Calculated properties

r2SCAN+rVV10 predicts that a Cu_Ir center in cubic Ti6IrPd (space group Pm-3, cubic) (site fraction 1/4) has a ΔE_sub of 2.0 eV.

optB86b-vdW predicts that Te substituting for I (site 3 of 3) in Ba4PI5 (space group P-1) (1 in 15) (remark: doubtful: differences from other cells or methods may come from unequal k-meshes, smearings or other settings) has a largest local spin magnetic moment μ_spin of 0.277 Bohr magnetons.